Calculated properties

r2SCAN gives a Ga atom (bonded to 4 O; 3.42 Å from the defect) at interstitial H (charge -1; as H on metal; nearest metals Ga at 1.6 Å, Ga at 2.1 Å, In at 3.1 Å, Ga at 3.3 Å and Ga at 3.4 Å) in amorphous phase of In-Ga-Zn-O with 1:4:1 cation stoichiometry (remark: such values missed their lab check; a learned potential made the glass; usually not the lowest form at this charge; includes a lasting rearrangement of the glass; the sign means little, as η is near 1) a nuclear quadrupole coupling constant C_Q of ⁷¹Ga of -19.1 MHz and an EFG asymmetry parameter η of 0.97.

r2SCAN predicts that an O atom (bonded to 1 In, 1 Ga and 1 Zn; to 1 In, 1 Ga and 2 Zn without the defect; 3.39 Å from the defect) at an O vacancy (charge +2; the missing O was bonded to 4 Zn; nearest metals Zn at 2.3 Å, Zn at 2.4 Å, Zn at 2.4 Å, Zn at 3.3 Å and Zn at 3.4 Å) in non-crystalline InGaZnO$_{4}$ (remark: such values missed their lab check; a learned potential made the glass) has a C_Q(¹⁷O) of -3.07 MHz and an EFG asymmetry parameter η of 0.54.

harmonic transition-state theory on rev-vdW-DF2 predicts that the reaction CH$_{3}$CH$_{2}$OH* → CH$_{2}$CH$_{2}$OH* + H* on Mo(110) with 1.1 toluene per nm² preadsorbed (in-plane cell area 1.75 nm²) (remark: this method missed its lab check on clean surfaces' barriers) has a log10 k$_{fwd}$ (s⁻¹) at 200 °C of 5.7, a log10 k$_{fwd}$ (s⁻¹) at 300 °C of 6.8, a log10 k$_{fwd}$ (s⁻¹) at 400 °C of 7.6 and a log10 of the reverse rate constant in s⁻¹ at 300 °C, per site at unit coverages of 1.8.

r2SCAN+rVV10 predicts that the ligand transfer O* + SiF4 → O-SiF3* + F*, which hands F to a top Si atom (originally bonded to 4 O) on amorphous SiO$_{2}$ with a free OH coverage of 1.4 per nm² (surface area of 1.45 nm² per cell) (remark: one patch of a glass that a learned potential made; the site is in a strained three-membered ring; the surface is metastable, as it has a lower form) has a ZPE correction to the activation energy from the adsorbed state of 0.00 eV, a ZPVE correction to the saddle-point energy relative to isolated reactants of 0.03 eV, a zero-point vibrational energy correction to the adsorption energy before reaction of 0.02 eV and a zero-point vibrational energy correction to the reaction energy, separated reactants to product of 0.05 eV.

HSE06 gives O$_{i}$–Sn$_{In}$ in cubic indium(III) oxide (charge 0, spin 1/2, on the In site with 6 O at a mean 2.19 Å, about C1 symmetry, nucleus: In with 6 O at 2.13 to 2.31 Å, 3.17 Å from the atom with the most spin) (remark: this charge is never the stable one; the isotropic part lacks core polarization) an A(¹¹⁵In) principal value (smallest in magnitude) of -53.1 MHz, an indium-115 hyperfine tensor eigenvalue with the second-largest absolute value of -53.8 MHz and a largest-magnitude principal value of the ¹¹⁵In hyperfine tensor of -57.1 MHz.

r2SCAN+rVV10 predicts that C$_{2}$H$_{6}$ on the clean Ti-terminated TiN(111) surface (molecular adsorbate, areal density 1.08 nm⁻²) (remark: the slab's magnetism is unchecked; the slab's magnetism is probably much exaggerated; at best metastable, as a reacted form is lower in r2SCAN+rVV10) has a net Bader charge of the adsorbate of -0.13 e, a Δφ upon adsorption of -0.55 eV and a modulus of the adsorbate's Hirshfeld-projected spin magnetic moment of 0.24 μB.

DD-r2SCAN gives an As$_{Al}$ center in alpha-aluminum oxide (R$\bar{3}$c, No. 167) (spin magnetic moments of 1 and 0 μB in charge states +1 and 0, respectively) (remark: one charge is never the lowest (negative U); such values missed their lab check) a FWHM at 0 K of the luminescence from electron capture by a centre of charge +1 of 0.90 eV and a full width at half maximum of the emission band at 0 K for hole capture at charge 0 of 0.77 eV.

CCSD(T)//ωB97X-D3(BJ) gives the gas-phase dissociative electron attachment e⁻ + Si(NMe2)2(OMe) → Si(NMe2)(OMe) + NMe2⁻ (remark: not checked against measurements) a thermodynamic threshold energy at 0 K of 1.38 eV.

r2SCAN with half a core hole gives an O atom (neighbours Ga at 1.81 Å (which has 4 O), In at 2.11 Å (5 O), In at 2.13 Å (5 O)) in amorphous phase of In-Ga-Zn-O with 2:1:1 cation stoichiometry (sample 5, generated by quenching, no defect introduced, smeared by 1 eV, energy axis anchored to the peak position measured for ZnO) (remark: such values missed their lab check; a learned potential made the glass) a X-ray absorption onset E$_{onset}$ at the O K edge (0.25 Mb criterion) of 531.75 eV, an intensity-weighted mean energy of the O K-edge absorption (528–548 eV) of 539.02 eV, an O K-edge NEXAFS peak position (1st of 3) of 533.1 eV, an O K-edge photoabsorption peak location (no. 2 of 3) of 538.2 eV and an O K-edge photoabsorption peak location (no. 3 of 3) of 539.8 eV.

harmonic transition-state theory on optB88-vdW//rev-vdW-DF2 predicts that the reaction RuH(PF3)* → RuH* + PF3* on Al/Ru-terminated RuAl(110) (remark: the same calculation in rev-vdW-DF2 missed its lab check on barriers; a ligand is bound by another atom than usual; the saddle has no imaginary mode on a rigid slab) has a log10 k$_{fwd}$ (s⁻¹) at 200 °C of 11.5, a log10 k$_{fwd}$ (s⁻¹) at 300 °C of 11.7 and a log10 k$_{fwd}$ (s⁻¹) at 400 °C of 11.9.

HSE06 on r2SCAN+rVV10 geometries predicts that tin-doped HfO$_{2}$, monoclinic P21/c polymorph, 6.25% cation-site doping (on a (001) polar-phase template at -2% epitaxial strain, in its own energetically favored orientation, one Hf$_{30}$Sn$_{2}$O$_{64}$ quasirandom configuration) (remark: not checked against measurements) has a total energy difference with respect to the Pca2_1 ferroelectric film of -54.5 meV per formula unit.

optB88-vdW//rev-vdW-DF2 predicts that the HCOOH* → COOH* + H* step on the (0001) facet of Ru precovered with 1.3 DMPD per nm² (1.59 nm² cell, dmpd: 2,4-dimethylpentadienyl) (remark: the same calculation in rev-vdW-DF2 missed its lab check on clean surfaces' barriers; the saddle has no imaginary mode on a rigid slab; the clean surface's cell may differ in width) has a transition-state destabilisation relative to the clean surface, both energies referenced to the gas (positive = less stable) of -0.03 eV.

r2SCAN gives Be on Pt's site at the top of the slip by 1/6[11-2] on (111) in Pt (Fm-3m) (remark: not checked against measurements) an E$_{seg}$ at the site nearest the fault plane, negative for binding of 0.092 eV, a segregation energy at the lowest-energy site near the fault (negative = bound) of -0.037 eV and a change in fault energy per 1% of sites, estimated for a dilute random solid solution of -2.7 mJ/m².

LAK on r2SCAN geometries gives an In atom (bonded to 6 O; 3.66 Å from the defect) at interstitial H (charge -1; as H on metal; nearest metals In at 1.8 Å, Ga at 2.0 Å, Zn at 2.0 Å, Ga at 2.8 Å and Ga at 3.1 Å) in amorphous phase of In-Ga-Zn-O with 3:2:1 cation stoichiometry (remark: such values missed their lab check, which had only other elements; a learned potential made the glass; usually not the lowest form at this charge) a ¹¹⁵In C_Q of -136 MHz.

HSE06 gives H$_{i}$–S$_{As}$ in ZB gallium(III) arsenide (total magnetization (μB): 0 for q = +2, 1 for q = +1, metastable minimum for q = +1) (remark: one charge is never the lowest (negative U); the pair isn't bound at some charges; such values missed their lab check) a reorganisation energy λ for q = +2, starting at the q = +1 equilibrium geometry of 0.40 eV, a Huang-Rhys parameter for charge state +2, from the relaxed geometry of charge state +1 of 20, a ħΩ (charge +2, +2/+1 configuration coordinate) of 20 meV, a reorganisation energy λ for q = +1, starting at the q = +2 equilibrium geometry of 0.33 eV, a Huang-Rhys parameter for charge state +1, from the relaxed geometry of charge state +2 of 18 and a ħΩ (charge +1, +2/+1 configuration coordinate) of 18 meV.

PBEsol predicts that the open step along [1-100] on the (0001) surface of Ti (P63/mmc) (unreconstructed, one layer high, from the vicinal (11-29) surface with terraces 6.5 Å wide, mean of two alternating steps, mean over the Ti atoms with 11 neighbours within 3.41 Å) has an outward displacement from the bulk position normal to the vicinal surface of -0.02 Å, a mean bond strain with respect to the bulk crystal of -1.1 % and a centre of gravity of the occupied d states referenced to the Fermi energy of -1.23 eV.

r2SCAN predicts that an extra Mo atom in amorphous La2Si2O7 (charge +2, mean over cells' lowest sites) (remark: this method missed its lab check; a learned potential made the glass) has a nearest-neighbour distance from Mo of 1.98 Å.

r2SCAN ΔSCF on r2SCAN+rVV10 geometries gives an O atom (bonded to H and C; donating an H bond to O) of intact adsorbed acetylacetone (enol) on ZnO(10$\bar{1}$0) (wurtzite), fluorinated, 11.9 F per square nanometre (adsorbate coverage of 0.75 per nm²) (remark: not checked against measurements; the surface is metastable, as it has a lower form; at best metastable, as a reacted form is lower; a bond of the surface opens) a ΔE$_{B}$(O 1s) relative to O bonded to H and C in the free Hacac molecule of 1.41 eV, an initial-state part of the O 1s shift (relative to O bonded to H and C in gaseous Hacac) of 2.58 eV and a final-state (screening) part of the O 1s shift (relative to O bonded to H and C in gaseous Hacac) of -1.17 eV.

HSE06 on r2SCAN geometries predicts that an H atom (of a hydroxyl; nearest O at 0.992 and 1.73 Å; its O has In at 2.13 Å (which has 6 O), In at 2.16 Å (6 O)) at interstitial H (charge +1; as a hydroxyl; nearest metals In at 2.6 Å, In at 2.7 Å, In at 3.0 Å, In at 3.1 Å and In at 3.1 Å) in amorphous InZnO_x (In/Zn = 2/1) (remark: such values missed their lab check, which had only other elements; a learned potential made the glass; includes a lasting rearrangement of the glass) has a ²H quadrupole coupling constant C_Q of 0.215 MHz and an EFG asymmetry parameter η of 0.05.

PBEsol (partly with r2SCAN force constants) + T-matrix and Boltzmann transport gives a Na$_{C}$ center in 3C-silicon carbide (charge state +2, 1 unpaired electron, off-center Na, free-carrier scattering neglected, defect concentration 1×10²⁰ cm⁻³) (remark: the same calculation in r2SCAN missed its lab check on dopants that give free carriers; the defect's scattering is probably a little low; leaves out scattering by the defect's spin or reorientation; from a small supercell, whose images affect the defect strongly; rough, as an atom is too loosely held to be harmonic) a mean phonon relaxation rate due to defect scattering at 2 THz of 0.74 ns⁻¹, a mean phonon relaxation rate due to defect scattering at 3 THz of 20 ns⁻¹, a mean phonon relaxation rate due to defect scattering at 4 THz of 56 ns⁻¹, a mean phonon relaxation rate due to defect scattering at 6 THz of 120 ns⁻¹, a mean phonon relaxation rate due to defect scattering at 8 THz of 150 ns⁻¹ and a mean phonon relaxation rate due to defect scattering at 12 THz of 140 ns⁻¹.

HSE06 gives S on O's site next to W on Hf's site in monoclinic HfO2 (P21/c) (charge +1, spin 1/2, on the O site with 4 Hf at a mean 2.20 Å, about C1 symmetry, nucleus: O with 1 W at 1.86 Å and 2 Hf at 2.12 to 2.21 Å, 1.86 Å from the atom with the most spin) a ¹⁷O A$_{iso}$ of 2.56 MHz, an electron–nuclear dipolar coupling constant T for ¹⁷O (A∥ = A$_{iso}$ + 2T) of -7.38 MHz, a ¹⁷O quadrupole coupling constant of 2.48 MHz, an EFG asymmetry parameter η of 0.65, a net spin within the atom's Voronoi cell of 0.040 electrons and a p contribution to the site's PAW-sphere spin magnetisation of 0.010 electrons.

r2SCAN+rVV10 gives polar Pca2₁ HfO$_{2}$ with cation-site fractions of 12.5% Al and 6.25% Mo (fully relaxed, one Hf$_{26}$Al$_{4}$Mo$_{2}$O$_{64}$ SQS, lowest unconstrained polarization switching pathway found for 32 f.u.) (remark: not checked against measurements; the path passes a structure below both polar states; the saddle is unconfirmed) a ferroelectric switching energy barrier of 4.9 meV per formula unit.

r2SCAN+rVV10 gives Sn(NMe2)4 adsorbed on hydroxylated β-Ga2O3(010), with 5.8 terminal OH and 5.8 bridging OH per nm² (molecular adsorbate, areal density 0.73 nm⁻²) an E$_{def}$(surface) of 1.08 eV, an adsorbate strain energy (distortion/interaction analysis) of 1.00 eV, a ΔE$_{int}$ of the deformed adsorbate and slab of -3.70 eV and a ΔE$_{c}$,nl on adsorption (nonlocal dispersion term) of -0.96 eV.

PBEsol on r2SCAN geometries predicts that Li in solid solution in iridium dioxide (P4$_{2}$/mnm, No. 136) (chemical potentials bounded by the elemental phases or spontaneous vacancy formation, competing compounds not considered) (remark: not checked against measurements) has an equilibrium E$_{a}$ for interstitial diffusion from the ground-state site, Ir-rich of 0.65 eV and an equilibrium E$_{a}$ for interstitial diffusion from the ground-state site, O-rich of 3.31 eV.

ωB97X-D3(BJ) predicts that the protolytic elimination of HCl from WCl$_{5}$ + HBr to form WBrCl$_{4}$ in the gas phase has a length of the first reactant's tungsten–chlorine bond undergoing reaction of 2.30 Å, a W-Cl Mayer BO (reacting bond, reactant 1) of 1.10, a Hirshfeld partial charge on the W atom of the first reactant of 0.51 e, a d(H–Br) of the reacting bond in the second reactant of 1.42 Å and a MBO(H–Br) for the reacting bond in the second reactant of 0.99.

PBEsol on r2SCAN geometries gives La on Ta's site in TaC (Fm-3m) (remark: not checked against measurements) a heat of solution of lanthanum (references: bulk La and bulk Ta) of 4.25 eV.

HSE06 gives a Cd$_{Si}$ center in beta-silicon nitride (P6$_{3}$/m, No. 176) (charge 0, spin 1, about Cs symmetry, nucleus: Cd with 4 N at 2.03 to 2.13 Å, part of the defect, 2.1 Å from the atom with the most spin) (remark: the isotropic part lacks core polarization) a smallest-magnitude principal value of the ¹¹¹Cd hyperfine tensor of 115 MHz, an intermediate-magnitude principal value of the ¹¹¹Cd hyperfine tensor of 132 MHz and a principal component of the ¹¹¹Cd A tensor largest in absolute value of 140 MHz.

a mean-field microkinetic model on optB88-vdW//rev-vdW-DF2 (worse than guessing on published processes) predicts that thermal ALD of CoSi2 on Si-terminated CoSi2(111) from CoCp(CO)2, then SiH4, then H2 (doses: 10 Pa for 2 s then 100 Pa for 10 s then 100 Pa for 10 s, with 5 s purges) (remark: this model missed its lab check; growth from the precursor alone may be false; the model has no sink for the precursor's carbon, so any that stays limits growth; self-limited growth, with solid C favoured) has a net growth per cycle (GPC) of Co at 200 °C of 0.87 atoms/nm², a net growth per cycle (GPC) of Si at 200 °C of 1.7 atoms/nm², a net growth per cycle (GPC) of Co at 300 °C of 2.3 atoms/nm² and a net growth per cycle (GPC) of Si at 300 °C of 4.7 atoms/nm².

rev-vdW-DF2 gives Ir(EtCp)(chd) adsorbed on Ir(111) precovered with 5.6 NH per nm² (1.61 nm² cell, chd: 1,3-cyclohexadiene) (remark: the layer rearranges into a lower form than its reference; the search may have missed a lower arrangement of the layer) a net Bader charge of the adsorbate of -0.05 e and a work function shift upon adsorption of 0.05 eV.

LAK with a full core hole on r2SCAN geometries predicts that an O atom (neighbours Zn at 1.90 Å (which has 4 O), Zn at 1.97 Å (4 O), Zn at 2.01 Å (4 O), In at 2.07 Å (5 O); 2.3 Å from the defect) at an O vacancy (charge +2; the missing O was bonded to 2 In and 2 Zn; nearest metals In at 2.2 Å, Zn at 2.3 Å, Zn at 2.5 Å, In at 2.7 Å and Zn at 2.9 Å) in amorphous InZnO_x (In/Zn = 1/1) (1 eV broadening, energies calibrated against the measured ZnO peak) (remark: not checked against measurements; a learned potential made the glass; includes a lasting rearrangement of the glass) has an O K-edge absorption cross section at the 1st of 3 peaks of 0.93 Mb, an O K-edge XAS intensity at the top of peak 2 of 3 (as a cross section) of 0.63 Mb and an oxygen K-edge X-ray absorption cross section at peak 3 of 3 of 0.39 Mb.

r2SCAN+rVV10 predicts that an unsupported (001) nanosheet comprising 6 cationic layers of m-ZrO$_{2}$ (P21/c) (2×1, bare, 2 Sc for Zr and 1 O vacancy per cell (54 Å²), dopants in the cation layer just beneath the outermost one) (remark: this method missed its lab check; includes a move of the O vacancy to the surface; the doped film is only metastable with the dopants in the middle; includes a rearrangement of a face with the dopants in the middle) has a Sc segregation energy relative to the central layer of the film, negative for favorable segregation of -0.318 eV per Sc.

PBEsol ΔSCF on r2SCAN geometries gives an added F atom (bonded to 3 Hf at 2.14 to 2.65 Å and 1 Ti at 2.56 Å; 2.4 Å into the orthorhombic Hf0.5Zr0.5O2 from the electrode's outer plane that the polarization points towards) at interstitial F (2.4 Å into the orthorhombic Hf0.5Zr0.5O2 from the electrode's outer plane that the polarization points towards) in a stack of orthorhombic Hf$_{0.5}$Zr$_{0.5}$O$_{2}$ thin film between (111)-oriented TiN electrodes, with 5.6 additional oxygen atoms per square nanometer (remark: atoms' shifts narrowly missed their lab check; one small model of the interface; the oxide has a head-to-head domain wall; the oxide's binding energies are probably too high) a F 1s BE (vs. E$_{F}$, calibrated to one measured line) of 685.88 eV.